We ran HSE06 + a hydrogenic model with r2SCAN's band mass on cadmium-site lanthanum (La_Cd) in hawleyite (CdS) (remark: less sure for a partly filled d or f shell; this method missed its lab check) and found that its (1+/0) charge transition level above the VBM is 2.08 eV and its (1+/0) charge transition level below the CBM is 0.03 eV. We ran r²SCAN on the boron–zinc complex (B_Si–Zn_Si) in c-Si (in its lowest form at each charge) (remark: the pair may not be bound) and found that its (1-/2-) charge transition level above the VBM is 0.58 eV, its pressure dependence of the (-1/-2) level above E_V, d(E_T − E_V)/dP is -30 meV/GPa and its d[E_C − ε(-1/-2)]/dP is 13 meV/GPa.